DFT results

the RPA on the bulk modulus (on r2SCAN's orbitals) gives tetragonal CaBeAsF (No. 129) a RPA bulk modulus of 74 GPa.
the RPA on the bulk modulus (on r2SCAN's orbitals) gives Sc2BiAs (P63/mmc) a RPA bulk modulus of 77.7 GPa.
the RPA on the bulk modulus (on r2SCAN's orbitals) gives Ta3GaN (Pm-3m) a RPA bulk modulus of 230 GPa.
the RPA on the bulk modulus (on r2SCAN's orbitals) predicts that half-Heusler TaCoSn has a RPA bulk modulus of 174 GPa.
the RPA on the bulk modulus (on PBEsol's orbitals) gives tetragonal sodium cadmium indium telluride NaCd2InTe4 (No. 121) a RPA bulk modulus of 34 GPa.
the RPA on the bulk modulus (on r2SCAN's orbitals) predicts that Ba2NF (R-3m) has a RPA bulk modulus of 50.7 GPa.
the RPA on the bulk modulus (on r2SCAN's orbitals) gives zinc blende indium(III) arsenide a RPA bulk modulus of 60.3 GPa. Experiment gives it a bulk modulus of 58.1 GPa (zincblende).
the RPA on the bulk modulus (on r2SCAN's orbitals) predicts that hexagonal scandium nickel silicide ScNi3Si2 (No. 191) has a RPA bulk modulus of 171 GPa.
the RPA on the bulk modulus (on r2SCAN's orbitals) gives TaV5C4 (C2/m) a RPA bulk modulus of 238 GPa.
the RPA on the bulk modulus (on r2SCAN's orbitals) predicts that rhombohedral yttrium zirconium nitride YZrN2 (No. 166) has a RPA bulk modulus of 221.7 GPa.
the RPA on the bulk modulus (on r2SCAN's orbitals) predicts that rhombohedral ThB2C (No. 166) has a RPA bulk modulus of 195 GPa.
the RPA on the bulk modulus (on r2SCAN's orbitals) predicts that double perovskite La2ZnPtO6 has a RPA bulk modulus of 166.8 GPa.
the RPA on the bulk modulus (on r2SCAN's orbitals) gives cubic calcium rhodium hydride CaRhH3 (No. 221) a RPA bulk modulus of 112 GPa.
the RPA on the bulk modulus (on r2SCAN's orbitals) gives monoclinic Sc5CS4 (No. 12) a RPA bulk modulus of 109.7 GPa.
the RPA on the bulk modulus (on r2SCAN's orbitals) predicts that tetragonal In2SbAs (No. 115) has a RPA bulk modulus of 53.2 GPa.
the RPA on the bulk modulus (on r2SCAN's orbitals) predicts that orthorhombic ZnB4O7 (zinc tetraborate) (No. 63) has a RPA bulk modulus of 243.1 GPa.